First-principles data

We ran r2SCAN on Zn₂Be₃Mg₃S₈ (space group C2/m) and found that its theoretical energy band gap is 1.42 eV. When GaAlAs2 (space group R3m) (-2.4% biaxial strain in the (0001) plane) is calculated with GFN1-xTB (tight binding), the strain energy is 11.08 meV per atom and the mean in-plane normal stress in the tension-positive convention is -3.346 GPa.